{"formula": "L21 ScPd2Ga", "xc": "r2SCAN", "G-modulus [GPa]": 35.3, "Young's modulus [GPa]": 98}
{"formula": "VFe4Co", "sg": "P4/mmm", "xc": "r2SCAN", "G-modulus [GPa]": 95, "Young's modulus [GPa]": 240}
{"formula": "triclinic Fe2O2(OH)", "sg": "P1, triclinic", "xc": "r2SCAN+U+rVV10", "G-modulus [GPa]": 29, "Young's modulus [GPa]": 79}
{"formula": "monoclinic iron nickel nitride Fe3Ni2N", "sg": "C2/m, monoclinic", "xc": "r2SCAN", "G-modulus [GPa]": 69, "Young's modulus [GPa]": 185}